[rev-vdW-DF2//r2SCAN+rVV10] hydroxylated rutile SnO2 (110) surface with terminal and bridging OH densities of 4.7 and 4.7 nm⁻² respectively, reaction O-In(acac)2* + H2O → O-In(OH)(acac)* + Hacac (co-reactant's ligand exchange; following O-H* + In(acac)3 → O-In(acac)2* + Hacac; the grafted In is bonded to one O and one OH of the surface), 1.29 nm² surface cell (remark: not checked against measurements; other bonds change too; sensitive to the slab's thickness): reaction energy ΔE, separated reactants → separated products = 0.41 eV, reaction energy ΔE, separated reactants → adsorbed products (before desorption) = -0.59 eV, desorption energy of the gaseous product = 1.01 eV
[RPBE//r2SCAN+rVV10] 2×1 dimer-reconstructed diamond(100) surface, one H per dimer atom, etch step F2(g) → 2 F (near the surface, with no covalent bond to it), with none of the surface's bonds parted, where those two aren't free atoms, but lie 1.9 Å apart as the molecule's anion (the first reaction of F2 near the C-C dimer bond of (*C)2(*CH)CH), 1.01 nm² surface cell (remark: not checked against measurements; the gas has taken charge in one state, which semilocal DFT tends to put too low): ΔE_rxn (separated reactants → product) = -0.18 eV
[RPBE//rev-vdW-DF2] dissociation of adsorbed SiCl2OC(CH3)(CHC(CH3)(O)) into adsorbed SiClOC(CH3)(CHC(CH3)(O)) and an adsorbed Cl atom on the Co/Si-terminated (110) surface of CoSi2 (remark: not checked against measurements): ΔE_r (each adsorbed species calculated separately) = -0.11 eV
[HSE06-D3(BJ)//r2SCAN+rVV10] clean GaSb(110) surface, etch step (*Sb)2(*SbCl)GaCl → the surface without it + GaCl(g) (GaCl leaving; once the site has reacted with 1 Cl2), 1.58 nm² surface cell (remark: not checked against measurements): overall reaction energy to the desorbed products = 2.24 eV, product desorption energy = 1.17 eV
[optB88-vdW//rev-vdW-DF2] the reaction CF3CHO* → CF3CO* + H* on Ir(100) (remark: not checked against measurements): ΔE_r (each adsorbed species calculated separately) = -0.85 eV
[HSE06-D3(BJ)//r2SCAN+rVV10] amorphous GaF3 model, ligand transfer F* + Si(CH3)4 → CH3* + SiF(CH3)3, which hands CH3 to a top Ga atom (originally bonded to 5 F), 1.39 nm² surface cell (remark: not checked against measurements; one site of one small amorphous model; the product has a lower form): overall reaction energy, separated reactants to separated products = 0.37 eV, product desorption energy = 1.25 eV
[rev-vdW-DF2] AlH2Cl* → AlH2* + Cl* on D0₂₃-ZrAl3(110), Al-terminated (remark: this method puts whole depositions too far uphill): ΔE_r (each adsorbed species calculated separately) = 0.14 eV
[optB88-vdW//rev-vdW-DF2] CF2C(O)CHC(CF3)O* → CF3C(O)CHC(CF)O* + F* on η2-CuAl(001) (Al/Cu-terminated, axis convention b < c < a) (remark: not checked against measurements): ΔE_r (each adsorbed species calculated separately) = -1.96 eV
[r2SCAN on r2SCAN+rVV10 geometries] amorphous-phase La2Hf2O7, reaction La-O + NH3 → La-NH2 + H-O of one molecule with one La-O bond, attack at La in 8-fold O coordination, breaking a typical 2.55 Å bond to O, which has 1 Hf and 3 La nearest neighbors and bond angles of 101°, 111° and 115° with that bond (remark: the same calculation in r2SCAN+rVV10 missed its lab check on reaction energies; a learned potential made the glass; other bonds change too; the search is unsure in glasses with a metal; the attacked bond doesn't fully break; includes a lasting rearrangement of the glass): reaction energy relative to the gas-phase molecule and the pristine glass (negative = exothermic) = 1.55 eV
[HSE06-D3(BJ)//r2SCAN+rVV10] α-cristobalite SiO2(101) with 4.9 single silanols per nm², reaction O-Zr(NMe2)3* + O3 → O-Zr(NMe2)2(NMeCH2-OOOH)* (oxidant's insertion; following O-H* + Zr(NMe2)4 → O-Zr(NMe2)3* + HNMe2; the grafted Zr is bonded to one O and one OH of the surface), 1.63 nm² cell (remark: not checked against measurements; the starting surface has a lower form): energy change from the separated reactants to the product, at the best site located = -2.79 eV
[rev-vdW-DF2] the reaction NiHCl* → NiCl* + H* on Al-terminated NiAl(100) (remark: this method puts whole depositions too far uphill): ΔE_r (each adsorbed species calculated separately) = 0.18 eV
[optB88-vdW//rev-vdW-DF2] EtCp–SiI bond breaking, cyclo[C(CH2CH3)(SiI)CHCHCHCH]* → (EtCp)* + SiI*, on Ni/Si-terminated NiSi (010) (lattice parameters b < a < c) (remark: not checked against measurements): ΔE_r (each adsorbed species calculated separately) = -0.39 eV